DFT results

We ran r²SCAN on Zn4STe3 (Amm2) and found that its lattice constant a is 4.205 angstrom, its b lattice parameter is 8.407 angstrom and its c is 11.86 angstrom.

We ran r²SCAN+rVV10 on the RbNiBr₃(11-20) surface (P6₃/mmc) (7.2 Å film) (remark: not the ground state; doubtful: it includes the strain energy of another functional's geometry) and found that its specific surface energy is 0.22 J/m².

We ran r²SCAN+rVV10 on neutral interstitial O in ordered GeS₀.₃₇₅Se₀.₆₂₅ (P1) (32-atom cell) and found that its theoretical largest Eg near the Fermi energy is 1.308 eV and its theoretical energy gap between occupied and unoccupied states is 1.308 eV.

We ran PET-OMat-S (machine-learned potential) on the (10-10) surface of Sr2PtIn6 (P-3m1) (5.7 Å film) and found that its specific surface energy is 0.42 J/m².

When B substituting for C (site 1 of 2) in K3ReC4N4O2 (P-1) (1 in 8) is calculated with r²SCAN+D3(BJ), the total magnetic moment per cell is 1 μ_B and the maximum spin magnetic moment on a single atom is 0.290 μ_B.

When the La₈Ag₂Al(110) surface (C2/m) (14.8 Å film) is calculated with PET-OMAD-S (machine-learned potential), the specific surface energy is 0.76 J/m².

When Si on the Ga site (5-fold site) in ScPdGa₄ (P2₁/m) (1 in 16) is calculated with r²SCAN+SOC, the density of electronic states g(E) within roughly 0.4 eV on either side of the Fermi level is 0.281 states/eV per atom.

When Ba₂Pd₄SnSb₃ (C222) is calculated with PBEsol+DMFT, the max. long-lived d moment (PM state) is 0.024 μ_B and the maximum instantaneous local moment of a d shell is 0.673 μ_B.

When the TiV₅W₆(001) surface (Immm) (19.5 Å film) is calculated with rMS-RPBEl (remark: doubtful: it includes the strain energy of another functional's geometry), the specific surface energy is 3.06 J/m².

We ran LDA on the (11-20) surface of In3GaP2Sb2 (R3m) (10.8 Å film) (remark: doubtful: it includes the strain energy of another functional's geometry) and found that its specific surface energy is 0.59 J/m².

We ran SCAN+rVV10 on a neutral vacant F site in KGeF₂Cl (P2₁/m) (40-atom cell, from the pure elements) (remark: doubtful: it includes the strain energy of another functional's geometry) and found that its defect formation enthalpy ΔHf is 5.02 eV.

We ran GGA-PBEsol on the LiRhSe₂(10-10) surface (P-3m1) (16.3 Å film) and found that its E_vac − EF is 5.17 eV.

When the (100) surface of CaNi3Sb2 (C2/m) (7.1 Å film) is calculated with PET-OMat-S (machine-learned potential), the specific surface energy is 0.99 J/m².

When α-CuAlBr4 (P-42c) is calculated with PBEsol+D3(BJ) (remark: doubtful: it includes the strain energy of another functional's geometry), the formation energy per atom is -0.99 eV atom⁻¹.

We ran r²SCAN+SOC on Mo₂PtC (P-3m1) and found that its V/N is 12.9 A^3/atom.

When a neutral Au antisite on the Bi site in MgAu₅Bi (P4/mmm) (28-atom cell) is calculated with r²SCAN, the average outward movement of the atoms coordinating the defect site is -0.098 angstrom and the maximum host-atom displacement Δr_max is 0.106 angstrom.

We ran rev-vdW-DF2 on Cu₃AgMo₂Te₈ (F222) and found that its V/N is 28.9 A^3/atom.

When the Si₃Ge₂Sn(010) surface (Cm) (4.0 Å film, hydrogen-capped) is calculated with HSE, the distance between the slab's top and bottom atomic planes, not counting H is 2.361 angstrom and the d_min (non-H atoms only) is 2.342 angstrom.

We ran GGA-PBEsol on the Ca₂CdAsSb(100) surface (Cmc2₁) (6.6 Å film) and found that its ionisation energy is 4.10 eV.

We ran r²SCAN on K on the Cs site in Cs₂PdHgCl₆ (I4/mmm) (1 in 6) and found that its lattice constant a is 7.468 angstrom, its c is 10.71 angstrom, its doped-site bond distance d_avg, averaged over the 12 nearest neighbours is 3.733 angstrom and its change in average atomic volume is -0.997 %.

When Fe₄Co₃Ni₉ (P-4m2) is calculated with mBEEF (remark: doubtful: it includes the strain energy of another functional's geometry), the formation energy per atom is -0.14 eV atom⁻¹.

We ran GGA-PBEsol on the Mg₃Gd₂Ni₂(110) surface (Cmmm) (11.4 Å film) and found that its E_vac − EF is 3.40 eV.

We ran PET-OMAD-S+D3(BJ) (machine-learned potential) on ordered Hg₀.₇₅Zn₀.₂₅Te (R3m) and found that its formation energy per atom is -0.10 eV atom⁻¹.

We ran PET-OMAD-S (machine-learned potential) on Cl on the P site in chalcopyrite ZnSiP₂ (I-42d) (1 in 16) and found that its substitution energy is 1.31 eV.

When the Zr₃RuRh₂(10-10) surface (P-3m1) (15.9 Å film) is calculated with r²SCAN+rVV10+SOC, the E_vac − EF is 3.79 eV.

When the (001) surface of InHBr (C2/m) (13.4 Å film) is calculated with r²SCAN, the ionisation energy is 5.53 eV.

When a neutral Sb antisite on the P site in Li₂Ba₂PSb (P-6m2) (24-atom cell) is calculated with r²SCAN, the average outward movement of the atoms coordinating the defect site is 0.135 angstrom and the maximum host-atom displacement Δr_max is 0.135 angstrom.

We ran GGA-PBEsol on Sc6Se5 (C2/m) and found that its V/N is 20.7 A^3/atom.

We ran GGA-PBEsol on the Ba₂CaAu(11-20) surface (R3m) (6.7 Å film) and found that its density of electronic states g(E) within roughly 0.2 eV on either side of the Fermi level is 1.276 states/eV per atom.

We ran r²SCAN+SOC on the (001) surface of Cs2AgF4 (I4/mmm) (14.4 Å film) and found that its E_vac − EF is 4.30 eV.

We ran MACE-MPA-0 (machine-learned potential) on RbKSb₂S₄ (C2) and found that its lowest ω_opt(Γ) (< 0 if imaginary) is 19.00 cm⁻¹.

When Ta on the Ca site (12-fold site) in Ca₃Zn₂Ga₉ (C2/m) (1 in 6) is calculated with r²SCAN, the density of electronic states g(E) within roughly 0.4 eV on either side of the Fermi level is 0.301 states/eV per atom.